DFT results

compound  symmetry  case  theory  electron band mass [m_e]
SnGeSeTe  Pmn2₁, #31  +1.5% [100] uniaxial strain  GLLB-SC  0.24